Computed values

| Crystal | Symmetry | System | Functional | net spin moment [μB per atom] |
|---|---|---|---|---|
| MgMn3SSe3 | P3m1 | on the lattice of MgZn3SSe3 | DFT-PBEsol | 1.83 |